Computed values

## YZr<sub>2</sub>Sn (space group Cmcm)
r2SCAN results
bulk modulus: 79 GPa

## PdSe<sub>2</sub>S<sub>4</sub>Br<sub>2</sub> (space group P-1)
r²SCAN+rVV10 results
hole mass (at 27° from [1−11]): 1.8 m_e
hole mass (at 11° from [11−1]): 4.1 m_e
hole mass (at 5° from [1−1−1]): 4.3 m_e